Sc2InGaO6 [Cm] / DFT-PBE (remark: without LO-TO splitting) / highest phonon wavenumber at q = 0 (without LO–TO splitting) 670 cm⁻¹
Ga4Al2P3Sb3 [P-4m2] / SevenNet-0 (machine-learned potential) (remark: without LO-TO splitting) / highest phonon wavenumber at q = 0 (without LO–TO splitting) 362 cm⁻¹